## LaMgReO6 (space group No. 149)
DFT (r2SCAN) results
distance to the convex hull: 29 meV atom⁻¹
E_coh: 5.99 eV per atom
mass per unit volume: 6.17 g/cm3
formation energy per atom including spin-orbit coupling: -2.620 eV per atom

## CrTaMoO6 (space group No. 15)
r²SCAN+U results
O 2p electron count per atom (filled states): 4.9
occupied O 2p band centre relative to the VBM: -4.15 eV

## ScPd5Al (space group No. 123)
DFT (r2SCAN) results
real part ε1 of the complex permittivity for 633 nm light: 15
optical dielectric constant (imaginary part, 633 nm): 25

## MnPt2Ag (space group No. 123)
DFT (r2SCAN) results
average volume per atom: 15.4 Å^3/atom

## CeTbEr2N4 (space group No. 10)
DFT (r2SCAN) results
total magnetisation with the Tb and Er 4f moments omitted: 0.00 μB per formula unit

## RbMg(NH)(NH2) (space group Pnma)
r²SCAN+rVV10 results
N–H nearest-neighbor distance: 1.02 Å
Mg–N nearest-neighbor distance: 2.09 Å
Rb–N nearest-neighbor distance: 2.99 Å

## Ag3Zn7Ga2 (space group No. 10)
DFT (r2SCAN) results
mean Bader atomic volume of silver: 18.4 Å3
mean Bader atomic volume of zinc: 14.5 Å3
mean Bader atomic volume of gallium: 17.8 Å3

## VIrGe (space group No. 187)
DFT (r2SCAN) results
imaginary part of the dielectric constant due to interband transitions at 0.5 eV: 25
imaginary part of the dielectric constant due to interband transitions at 0.75 eV: 23
imaginary part of the dielectric constant due to interband transitions at 1 eV: 32
imaginary part of the dielectric constant due to interband transitions at 1.25 eV: 32
imaginary part of the dielectric constant due to interband transitions at 1.5 eV: 22
imaginary part of the dielectric constant due to interband transitions at 2 eV: 23